HSE gives Sn on In's site next to a vacancy of O in InGaZnO4 (P2/m) (with its cations ordered, on the In site with 6 O neighbours at a mean 2.19 Å and the O site with 1 Ga + 3 In neighbours at a mean 2.15 Å, net spin 0 μB at charge +3 and 1 μB at charge +2, in a metastable form at charge +2) (remark: one charge is never the lowest (negative U); the pair isn't bound at some charges; such values missed their lab check) a ΔE$_{rel}$ at q = +3, initial geometry q = +2 of 1.10 eV. scalar-relativistic r2SCAN predicts that the titanium–iodine neutral-atom pair in isolation (lowest-energy state found, separate α and β spatial orbitals) has a ⟨S²⟩ value at R = 1.2 Å of 8.77, a ⟨S²⟩ value at R = 1.3 Å of 8.76, a ⟨S²⟩ value at R = 1.4 Å of 3.77, a ⟨S²⟩ value at R = 1.5 Å of 3.78, a ⟨S²⟩ value at R = 1.6 Å of 0.76 and a ⟨S²⟩ value at R = 1.8 Å of 0.78. ωB97M-V//ωB97X-D3(BJ) predicts that gaseous VOF3 (name: trifluorooxovanadium) has an O 2p character of the vertically ionized orbital of 66 %, a F 2p character of the vertically ionized orbital of 21 %, a V 3d character of the vertically ionized orbital of 11 % and an rms radius of the orbital vacated by ionization without geometry relaxation of 1.4 Å. r²SCAN gives a free-standing 2.16 nm diameter [100] nanowire of cubic scandium trialuminide (Al$_{3}$Sc) (Pm$\bar{3}$m, no. 221) (88 atoms per unit cell, composition Al$_{66}$Sc$_{22}$) (remark: this method missed its lab check on elements' work functions) a work function of 3.92 eV. optB88-vdW//r2SCAN+rVV10 gives the reaction N-H* + MoO2Cl2 → N-MoO2Cl* + HCl at a full inhibitor layer of benzenethiol (bound by PhSH + NH2* → C6H5S* + NH3; 3.4 per nm²), less one molecule per cell, on amorphous Si3N4 with 4.3 NH2 and 4.3 NH per nm² (1.16 nm² cell) (remark: not checked against measurements; its edge-sharing tetrahedra may be unusually reactive; one patch of a glass that a learned potential made; the slab has a lower form) an E$_{TS}$ relative to the separated reactants of 0.25 eV and a ΔE‡ (from the adsorbed state) of 1.32 eV. PBE0-D3(BJ)/SMD//B3LYP-D4 with no outer waters and a literature proton hydration energy gives the dissociation of aqueous [WO$_{2}$Cl(OH)(H$_{2}$O)$_{2}$] into H⁺ and [WO$_{2}$Cl(OH)$_{2}$(H$_{2}$O)]⁻ (remark: the same calculation in ωB97M-V/SMD missed its lab check; the method's mean absolute error on like measurements is 4.1 log units) a −log₁₀ K$_{a}$ (T = 25 °C) of 0.4. r2SCAN+rVV10 gives a freestanding (111)-oriented HfO$_{2}$ thin film 3 cation layers thick, cut from the ferroelectric orthorhombic Pca2_1 phase (polar axis along c, in-plane lattice parameters relaxed, areas refer to the as-cut cell, clean surfaces) (remark: not checked against measurements) a mean d(M–O_2c) at the P⁻ surface of 1.98 Å, a mean Bader charge on O atoms coordinated to 2 cations on the negatively poled surface of -1.25 e, a mean d(M–O_3c) at the P⁻ surface of 2.11 Å, a mean Bader charge on O atoms coordinated to 3 cations on the negatively poled surface of -1.33 e, a mean d(M–O_4c) at the P⁻ surface of 2.17 Å and a mean Bader charge on O atoms coordinated to 4 cations on the negatively poled surface of -1.34 e. r2SCAN+rVV10 gives initially clean Si(100)-p(2×2) with buckled dimers after adsorption of 5.1 Cl atoms per nm² (A = 1.18 nm² per surface cell) (remark: this method missed its lab check on level shifts) a slab VBM vs. vacuum of -6.00 eV and a LUMO level of the slab relative to vacuum of -4.99 eV. RPBE//rev-vdW-DF2 gives atomic I adsorbed on Si-terminated IrSi(011) (axes b < a < c) (remark: the same calculation in rev-vdW-DF2 missed its lab check on binding energies) a harmonic Gibbs free energy of adsorption at 10 Pa and 200 °C of -1.15 eV, a harmonic Gibbs free energy of adsorption at 10 Pa and 300 °C of -0.95 eV and a harmonic Gibbs free energy of adsorption at 10 Pa and 400 °C of -0.74 eV. transition-state theory on r2SCAN+rVV10 predicts that the reaction N-H* + Hf(MeCp)2Me(OMe) → N-Hf(MeCp)2Me* + MeOH (with that N pulled off the surface, so that the unit has no bond to the surface; Hf(MeCp)2Me(OMe) = methoxo(methyl)bis(methylcyclopentadienyl)hafnium) on AlN(0001) surface terminated by NH$_{2}$ on three quarters of the top Al and by NH$_{3}$ on the remaining quarter (1.00 nm² surface unit cell, gas-phase pressure of 10 Pa) (remark: this method missed its lab check on sticking probabilities; a higher saddle may lie on the way; the polar slab has an unscreened field; with estimated vibrations) has a log10 of the attempt frequency for reaction from the adsorbed state in s⁻¹ at 250 °C of 12.5 and a log10 k$_{fwd}$ (k$_{fwd}$ in s⁻¹, adsorbed reactant) at 250 °C of -10.7. r2SCAN+rVV10 on rev-vdW-DF2 geometries gives an ordered monolayer of the amine C12H27N (R-NH2 → RNH2*, R = dodecyl) on bare Co(0001) (remark: this kind of calculation missed its lab check) a coverage Γ of lowest E per molecule (tested at 3.81, 4.76 and 5.44) of 3.81 molecules/nm². r2SCAN+rVV10 predicts that tetragonal (P42/nmc) ZrO2 with Sm on 12.5% of the cation sites and compensating vacancies on 3.12% of the O sites (stress-free, one quasi-random Zr28Sm4O62 cell) has an ECN of Sm of 7.8, an average first-shell bond length of Sm of 2.381 Å, an ECN of Zr of 6.7, an average first-shell bond length of Zr of 2.152 Å, an ECN of O of 3.4 and an average first-shell bond length of O of 2.172 Å. r2SCAN ΔSCF on HSE06 geometries gives a Si atom (bonded to 4 O at 1.59 to 1.83 Å; 3.2 Å from the defect's centre; 3.9 Å into the amorphous SiO2 from the interface at the Ga face (0001) of GaN) at an O vacancy (charge +2; 3.6 Å into the amorphous SiO2 from the interface at the Ga face (0001) of GaN) in a stack of SiO2 on the polar faces of GaN (remark: atoms' shifts narrowly missed their lab check; one small model of the interface; atoms move off their sites; the frozen core made Si's shifts 12% too large in test molecules) a Si 2p CLS vs. the same atom with the defect absent of 2.05 eV. rev-vdW-DF2 predicts that the elementary step SiH$_{3}$N(C(CH$_{3}$)(NCH$_{3}$))(CH$_{3}$)* → SiH$_{3}$* + Me-amd* over Ni-terminated δ-Ni$_{2}$Si(100) in the b < a < c setting (Me-amd: N,N'-dimethylacetamidinate) (remark: this method missed its lab check; it probably has a faster way to split; only an estimate, as no saddle converged) has an intrinsic activation energy of the surface step, from the adsorbed reactant of 0.73 eV and a saddle-point energy with respect to the gaseous reactant of -2.09 eV. r2SCAN+rVV10 gives single Mo atom on free-standing ML 1H-WSe$_{2}$ with an in-plane Se divacancy, both vacancies in the top face at adjacent sites (at the saddle point for penetration through the sheet) (remark: the top is a crossing of two electronic states) an atom height above the monolayer mid-plane of -2.62 Å, a QTAIM charge of Mo of 0.77 e, a Hirshfeld-partitioned spin magnetization on Mo of 2.51 μB, a total magnetic moment of 2 μB, a shortest molybdenum–selenium distance of 2.37 Å and a shortest molybdenum–tungsten distance of 2.62 Å. ωB97M-V//ωB97X-D3(BJ) predicts that the gas-phase ion-pair formation e⁻ + SnCl3(OtBu) → SnCl2(OtBu)⁺ + Cl⁻ + e⁻ (remark: not checked against measurements) has a thermodynamic threshold (T = 0 K) of 8.04 eV. harmonic transition-state theory on RPBE//rev-vdW-DF2 gives the reaction HF* + O* → OH* + F* on Rh(211) (remark: a lower minimum lies just before the saddle) a log10 of the forward rate constant in s⁻¹ at 200 °C, per site at unit coverages of 11.1, a log10 of the forward rate constant in s⁻¹ at 300 °C, per site at unit coverages of 11.1 and a log10 of the forward rate constant in s⁻¹ at 400 °C, per site at unit coverages of 11.1. PBEsol + transition-state theory with r2SCAN vibrations gives tetragonal niobium trialuminide (Al$_{3}$Nb) (I4/mmm, no. 139) (D0_22 phase at stoichiometry) (remark: the same calculation in r2SCAN missed its lab check on diffusion in compounds; leaves out a mechanism that could be faster; a lower path may exist) an E$_{a}$ of the formula-unit net-transport diffusivity (not tracer) at 300 °C, ⊥ c of 4.70 eV, a common logarithm of the basal-plane net-transport diffusivity (not the tracer value) of whole formula units in cm²/s at 100 °C of -63.1, a common logarithm of the basal-plane net-transport diffusivity (not the tracer value) of whole formula units in cm²/s at 300 °C of -41.0 and a common logarithm of the basal-plane net-transport diffusivity (not the tracer value) of whole formula units in cm²/s at 400 °C of -34.8. r2SCAN+rVV10 predicts that the reaction HexSH → C6H13S* + H* (by S-H scission; HexSH = hexanethiol) on bare Cu(111) (0.88 nm² cell) (remark: this method missed its lab check on barriers) has an E$_{TS}$ relative to the separated reactants of -0.98 eV. ωB97X-D3(BJ) predicts that gaseous CF2CFCF2⁻ (singlet, anion of: pentafluoroallyl radical) has a vibrational zero-point energy of 0.741 eV, a lowest harmonic vibrational wavenumber of 58 cm-1 and a largest harmonic wavenumber of 1805 cm-1. r2SCAN with half a core hole gives an O atom (neighbours Ga at 1.80 Å (which has 4 O), Ga at 1.87 Å (4 O), Ga at 1.91 Å (5 O)) in amorphous In-Ga-Zn oxide (In:Ga:Zn = 1:2:1) (defect-free, quenched sample 1, 1 eV broadening, energy scale calibrated to ZnO's measured peak) (remark: such values missed their lab check; a learned potential made the glass) an O K-edge absorption onset at a cross section of 0.25 Mb of 533.45 eV, a normalized first moment of the O K-edge XAS spectrum over 528–548 eV of 539.54 eV, an energy of the 1st of 2 peaks in the oxygen K-edge X-ray absorption spectrum of 536.1 eV and an E$_{peak}$ (O K-edge XAS, 2nd of 2 peaks) of 539.8 eV. r2SCAN on r2SCAN+rVV10 geometries gives a proton bound to O at the 180° domain wall on (100) in tetragonal PbTiO3 (epitaxially strained to SrTiO$_{3}$ (a and b fixed), charge state q = +1, defect at fractional coordinates (0.5, 0.5, 0) of the non-polar parent cell, one defect per 65 Å² of wall) (remark: not checked against measurements; uncorrected for its images' field, which can attract the wall) a defect binding energy at the domain wall, where positive values favour binding of 0.173 eV and a defect energy offset between the two domains, magnitude of 0.001 eV. LAK on r2SCAN geometries gives a Zn atom (bonded to 4 O at 1.89 to 2.06 Å) in amorphous InZnO_x (In/Zn = 1/3) (quenched sample no. 1, free of defects) (remark: such values missed their lab check; a learned potential made the glass) a C_Q (e²qQ/h) of ⁶⁷Zn of 34.8 MHz. r2SCAN-D4//ωB97X-D3(BJ) predicts that the gas-phase DEA reaction GaHFCl + e⁻ → GaHCl + F⁻ (remark: not checked against measurements) has a thermodynamic threshold (T = 0 K) of 2.08 eV.